Simulation summary

At the MACE-MPA-0 (machine-learned potential) level, Nb2P3 (space group P-6m2) shows an isotropic shear modulus μ (Hill approximation) of 78.92 GPa, a VRH Young's modulus of 203.1 GPa, a C11 of 223.3 GPa, a C12 of 73.62 GPa, a C13 of 124.0 GPa and a C33 of 446.7 GPa.

At the r²SCAN+SOC level, Zn2Pt4ScYSr2 (space group C222) shows a computed band gap Eg of 0.00 eV.

At the MACE-MPA-0 (machine-learned potential) level, SnHf4PN2 (space group P-6m2) shows a mean atomic volume of 15.7 Å^3/atom.

According to DFT (r2SCAN), inverse Heusler GaNiCo2 has an E_form of -0.12 eV/atom.

At the DFT (r2SCAN) level, SnAg2Au2Sb (space group R3m) shows an average DOS within approximately ±0.2 eV of the Fermi level of 0.317 states/eV per atom, a Drude plasma energy ħω_p averaged over directions of 5.736 eV, an ab-plane unscreened plasma frequency of 5.658 eV, a c-axis Drude plasma frequency of 5.889 eV, an orientation-averaged ρλ product of 14.33 10⁻¹⁶ Ω m² and a ρλ figure of merit for basal-plane transport of 14.63 10⁻¹⁶ Ω m².

At the DFT (r2SCAN) level, ordered Al0.5Ga1.5STe2 (space group P1) (remark: doubtful: two programs disagree under PBEsol) shows an average nearest-neighbor distance for gallium atoms of 2.230 angstrom.

According to r²SCAN+SOC, BaSrCuGe (space group R3m) has an average DOS within approximately ±0.2 eV of the Fermi level of 0.671 states/eV per atom and an average Fermi velocity of 3.111 10⁵ m/s.

At the DFT-LDA level, MoAlB4 (space group P6/mmm) shows a computed band gap Eg of 0.00 eV.

At the DFT (PBEsol) level, MgHgS2 (space group Pmn21) shows a Debye temperature ΘD from the average sound velocity of 213.2 K.

According to DFT (PBEsol), AlPtPd2 (space group P4/mmm) has a lowest zone-centre optic mode frequency (negative when imaginary) of 103.7 1/cm, a basal-plane resistivity due to electron-phonon scattering at room temperature of 5.025 μΩ-cm, a phonon-limited resistivity along the c axis at room temperature of 8.769 μΩ-cm, an EPC constant λ of 0.222 and an electron mean free path (EMFP) at room temperature of 15.36 nm.

At the GAM level, SnAgZn2Pd4 (space group P4/mmm) (remark: doubtful: it relaxed to a cell whose proportions differ from the given one's by over 8%) shows an average DOS within approximately ±0.2 eV of the Fermi level of 0.413 states/eV per atom.

At the optPBE-vdW level, H2Pb2SOI2 (space group Cm) shows a mean atomic volume of 26.4 Å^3/atom.

According to DFT (r2SCAN), SnCdLi2S4 (space group I-42m) (+3% biaxial strain in the (001) plane) has a lowest zone-centre optic mode frequency (negative when imaginary) of 72.65 1/cm, a mean electronic dielectric constant ε∞ of 4.792, a mean long-wavelength refractive index of 2.189 and a double refraction (ne − no) of -0.112.

According to DFT (PBEsol), AlTaHf2C4 (space group Pmmm) has a lowest zone-centre optic mode frequency (negative when imaginary) of 71.97 1/cm, an EPC constant λ of 0.288 and an electron mean free path (EMFP) at room temperature of 11.90 nm.

According to DFT-LDA, ordered Sr0.25Ba0.75S (space group Cmmm) has a computed band gap Eg of 1.99 eV.

According to hybrid DFT (HSE06), Cu4CdSrO6 (space group Pmm2) (+2.4% biaxial strain in the (001) plane) has a mean atomic volume of 13.0 Å^3/atom.